rVV10 gives CdI2-type VCl2 in P-3m1 (remark: not the ground state) a VRH shear modulus G of 15.84 GPa, a Hill-averaged Young's modulus of 40.40 GPa, a stiffness matrix element C11 of 83.30 GPa, a stiffness matrix element C12 of 23.76 GPa, a stiffness matrix element C13 of 14.72 GPa and a stiffness matrix element C33 of 30.91 GPa.
GGA-PBEsol gives ZnBi2SnO6 in R3 (+1% uniaxial strain along [11-20]) a theoretical E_g (direct) of 3.176 eV.